Simulation summary

Within r2SCAN+rVV10, K2BrCl (space group R-3m, rhombohedral) is found to have a 3p-projected electron count per K site in the occupied bands of 6.0, a VBM-referenced center of mass of the occupied K 3p partial DOS of -11.35 eV, a 4p-projected electron count per Br site in the occupied bands of 5.8, a VBM-referenced center of mass of the occupied Br 4p partial DOS of -0.42 eV, a 3p-projected electron count per Cl site in the occupied bands of 5.8 and a VBM-referenced center of mass of the occupied Cl 3p partial DOS of -0.98 eV.
the Pt-Ga-Bi compound Pt2GaBi (space group P21/m, monoclinic) was studied in r2SCAN, where its 5d-projected electron count per Pt site in the occupied bands equals 9.0, its centre of gravity of the occupied Pt 5d states with respect to the Fermi energy equals -3.56 eV, its 4s-projected electron count per Ga site in the occupied bands equals 1.2, its centre of gravity of the occupied Ga 4s states with respect to the Fermi energy equals -7.11 eV, its 4p-projected electron count per Ga site in the occupied bands equals 2.0 and its centre of gravity of the occupied Ga 4p states with respect to the Fermi energy equals -4.19 eV.
FrLi3Po2 (space group C2/m, monoclinic) was studied in r2SCAN+rVV10, where its 6p-projected electron count per Po site in the occupied bands equals 5.2 and its VBM-referenced center of mass of the occupied Po 6p partial DOS equals -1.17 eV.
AgNbO(SeO3)2 (space group Cmcm, orthorhombic) was studied in r2SCAN+rVV10, where its 4d-projected electron count per Ag site in the occupied bands equals 9.9, its VBM-referenced center of mass of the occupied Ag 4d partial DOS equals -1.46 eV, its 4d-projected electron count per Nb site in the occupied bands equals 2.5, its VBM-referenced center of mass of the occupied Nb 4d partial DOS equals -5.17 eV, its 4p-projected electron count per Se site in the occupied bands equals 2.0 and its VBM-referenced center of mass of the occupied Se 4p partial DOS equals -5.91 eV.
Within r2SCAN, lanthanum manganese carbide (LaMn2C3) (space group Cmcm, orthorhombic) is found to have a 2p-projected electron count per C site in the occupied bands of 3.2 and a centre of gravity of the occupied C 2p states with respect to the Fermi energy of -4.54 eV.
Within r2SCAN, FrTaTeO6 (space group P312, trigonal) is found to have a 5d-projected electron count per Ta site in the occupied bands of 2.3, a VBM-referenced center of mass of the occupied Ta 5d partial DOS of -3.34 eV, a 5s-projected electron count per Te site in the occupied bands of 0.7, a VBM-referenced center of mass of the occupied Te 5s partial DOS of -8.91 eV, a 5p-projected electron count per Te site in the occupied bands of 1.2 and a VBM-referenced center of mass of the occupied Te 5p partial DOS of -5.07 eV.
Within r2SCAN, La2Ir4CuSi3 (space group P-4m2) is found to have a 3d-projected electron count per Cu site in the occupied bands of 9.7, a centre of gravity of the occupied Cu 3d states with respect to the Fermi energy of -3.06 eV, a 3p-projected electron count per Si site in the occupied bands of 2.8 and a centre of gravity of the occupied Si 3p states with respect to the Fermi energy of -4.20 eV.
Within r2SCAN, the La-Au-Al compound La4Au3Al (space group Pmm2, orthorhombic) is found to have a 3p-projected electron count per Al site in the occupied bands of 2.1 and a centre of gravity of the occupied Al 3p states with respect to the Fermi energy of -1.47 eV.
LaCuSi2 (space group Cmcm) was studied in r2SCAN, where its 3p-projected electron count per Si site in the occupied bands equals 2.9 and its centre of gravity of the occupied Si 3p states with respect to the Fermi energy equals -3.62 eV.
Li2(OH)I (space group Pnma, orthorhombic) was studied in r2SCAN, where its 2p-projected electron count per O site in the occupied bands equals 5.3, its VBM-referenced center of mass of the occupied O 2p partial DOS equals -2.60 eV, its 1s-projected electron count per H site in the occupied bands equals 0.3, its VBM-referenced center of mass of the occupied H 1s partial DOS equals -5.15 eV, its 5p-projected electron count per I site in the occupied bands equals 5.7 and its VBM-referenced center of mass of the occupied I 5p partial DOS equals -0.65 eV.
Within r2SCAN, LaRhAg (space group Cmcm) is found to have a 4d-projected electron count per Ag site in the occupied bands of 9.8 and a centre of gravity of the occupied Ag 4d states with respect to the Fermi energy of -4.50 eV.
Within r2SCAN, Fe15Si (space group Pm-3m) is found to have a 3d-projected electron count per Fe site in the occupied bands of 6.8, a centre of gravity of the occupied Fe 3d states with respect to the Fermi energy of -2.40 eV, a 3p-projected electron count per Si site in the occupied bands of 3.3 and a centre of gravity of the occupied Si 3p states with respect to the Fermi energy of -4.52 eV.
BaPdAuGe2 (space group P4/nmm) was studied in r2SCAN, where its 4s-projected electron count per Ge site in the occupied bands equals 1.6, its centre of gravity of the occupied Ge 4s states with respect to the Fermi energy equals -8.33 eV, its 4p-projected electron count per Ge site in the occupied bands equals 3.1 and its centre of gravity of the occupied Ge 4p states with respect to the Fermi energy equals -2.75 eV.
Y3RhPt2AlSn2 (space group Amm2, orthorhombic) was studied in r2SCAN, where its 3p-projected electron count per Al site in the occupied bands equals 2.2, its centre of gravity of the occupied Al 3p states with respect to the Fermi energy equals -2.62 eV, its 5s-projected electron count per Sn site in the occupied bands equals 1.3, its centre of gravity of the occupied Sn 5s states with respect to the Fermi energy equals -7.86 eV, its 5p-projected electron count per Sn site in the occupied bands equals 2.8 and its centre of gravity of the occupied Sn 5p states with respect to the Fermi energy equals -2.96 eV.
Within r2SCAN, the La-Y-Ni compound La2Y3Ni2 (space group C2/m, monoclinic) is found to have a 3d-projected electron count per Ni site in the occupied bands of 8.8 and a centre of gravity of the occupied Ni 3d states with respect to the Fermi energy of -2.06 eV.
the Ca-Ir-Sn compound CaIrSn5 (space group P4/mmm, tetragonal) was studied in r2SCAN, where its 5d-projected electron count per Ir site in the occupied bands equals 8.2, its centre of gravity of the occupied Ir 5d states with respect to the Fermi energy equals -3.14 eV, its 5s-projected electron count per Sn site in the occupied bands equals 1.6, its centre of gravity of the occupied Sn 5s states with respect to the Fermi energy equals -7.29 eV, its 5p-projected electron count per Sn site in the occupied bands equals 2.6 and its centre of gravity of the occupied Sn 5p states with respect to the Fermi energy equals -3.50 eV.
Within r2SCAN+rVV10, C2H8Li2N10O3 (space group P-1) is found to have a 2p-projected electron count per C site in the occupied bands of 2.1, a VBM-referenced center of mass of the occupied C 2p partial DOS of -6.42 eV, a 2p-projected electron count per O site in the occupied bands of 5.1, a VBM-referenced center of mass of the occupied O 2p partial DOS of -4.43 eV, a 2p-projected electron count per N site in the occupied bands of 3.4 and a VBM-referenced center of mass of the occupied N 2p partial DOS of -4.54 eV.
NaSrAmWO6 (space group Cm, monoclinic) was studied in r2SCAN, where its 6d-projected electron count per Am site in the occupied bands equals 1.1, its VBM-referenced center of mass of the occupied Am 6d partial DOS equals -4.17 eV, its 5f-projected electron count per Am site in the occupied bands equals 6.2, its VBM-referenced center of mass of the occupied Am 5f partial DOS equals -0.69 eV, its 5d-projected electron count per W site in the occupied bands equals 3.0 and its VBM-referenced center of mass of the occupied W 5d partial DOS equals -5.57 eV.
Within r2SCAN+rVV10, rubidium magnesium scandium chloride (RbMgScCl6) (space group P-31c, trigonal) is found to have a 4p-projected electron count per Rb site in the occupied bands of 6.0, a VBM-referenced center of mass of the occupied Rb 4p partial DOS of -8.08 eV, a 3d-projected electron count per Sc site in the occupied bands of 1.5, a 3p-projected electron count per Cl site in the occupied bands of 5.6 and a VBM-referenced center of mass of the occupied Cl 3p partial DOS of -1.12 eV.
Within r2SCAN, the Zr-Ni-Sn compound ZrNi2Sn2 (space group P4/nmm, tetragonal) is found to have a 4d-projected electron count per Zr site in the occupied bands of 3.0, a centre of gravity of the occupied Zr 4d states with respect to the Fermi energy of -2.06 eV, a 3d-projected electron count per Ni site in the occupied bands of 9.0, a centre of gravity of the occupied Ni 3d states with respect to the Fermi energy of -2.05 eV, a 5s-projected electron count per Sn site in the occupied bands of 1.4 and a centre of gravity of the occupied Sn 5s states with respect to the Fermi energy of -8.33 eV.
the Hf-Ga-Al compound Hf2Ga2Al (space group C2/m, monoclinic) was studied in r2SCAN, where its 3p-projected electron count per Al site in the occupied bands equals 2.2 and its centre of gravity of the occupied Al 3p states with respect to the Fermi energy equals -3.88 eV.
the Y-Ag-In-Sn compound YAgInSn (space group Pmmm, orthorhombic) was studied in r2SCAN, where its 4d-projected electron count per Y site in the occupied bands equals 2.4, its centre of gravity of the occupied Y 4d states with respect to the Fermi energy equals -2.31 eV, its 4d-projected electron count per Ag site in the occupied bands equals 9.8, its centre of gravity of the occupied Ag 4d states with respect to the Fermi energy equals -4.98 eV, its 5s-projected electron count per In site in the occupied bands equals 1.2 and its centre of gravity of the occupied In 5s states with respect to the Fermi energy equals -5.62 eV.
Ti9C2O4 (space group P-3c1, trigonal) was studied in r2SCAN, where its 3d-projected electron count per Ti site in the occupied bands equals 2.8, its centre of gravity of the occupied Ti 3d states with respect to the Fermi energy equals -2.35 eV, its 2p-projected electron count per C site in the occupied bands equals 3.3, its centre of gravity of the occupied C 2p states with respect to the Fermi energy equals -3.94 eV, its 2p-projected electron count per O site in the occupied bands equals 4.9 and its centre of gravity of the occupied O 2p states with respect to the Fermi energy equals -7.41 eV.
the Nb-Pd-Bi compound NbPd6Bi (space group P4/mmm, tetragonal) was studied in r2SCAN, where its 6p-projected electron count per Bi site in the occupied bands equals 3.2 and its centre of gravity of the occupied Bi 6p states with respect to the Fermi energy equals -4.12 eV.